* triclinic C12H14F3NO4SSn (space group P-1): r²SCAN+rVV10 ⟨V_Bader⟩(N) 12.2 Å3, ⟨V_Bader⟩(H) 6.7 Å3, ⟨V_Bader⟩(Sn) 23.6 Å3, ⟨V_Bader⟩(C) 9.1 Å3, ⟨V_Bader⟩(O) 16.4 Å3, ⟨V_Bader⟩(S) 4.8 Å3
* orthorhombic Al2ZrSc5 (space group Pbam): DFT (r2SCAN) ⟨V_Bader⟩(Sc) 15.2 Å3, ⟨V_Bader⟩(Zr) 29.4 Å3, ⟨V_Bader⟩(Al) 33.8 Å3
* triclinic Ba2SeS6 (space group P-1): r²SCAN+rVV10 ⟨V_Bader⟩(Ba) 26.7 Å3, ⟨V_Bader⟩(Se) 35.4 Å3, ⟨V_Bader⟩(S) 26.4 Å3
* orthorhombic Zn2CuPd (space group Pmmn): DFT (r2SCAN) ⟨V_Bader⟩(Pd) 17.0 Å3, ⟨V_Bader⟩(Cu) 12.4 Å3, ⟨V_Bader⟩(Zn) 11.9 Å3